DFT results

According to r²SCAN+rVV10, a (321)-oriented A15 Ta3Au surface has a WF of 4.13 eV.

According to r²SCAN+D4, TiGeTe4 (space group P2/m) has a formation enthalpy of -0.36 eV atom⁻¹.

According to r²SCAN+rVV10, Cu(NH3)2(C2N3)2 (space group P21/c) has a bulk modulus B of 18 GPa.

At the r²SCANh level, Ga2SnTe (space group I-42d, tetragonal) shows a calculated Eg of 0.75 eV.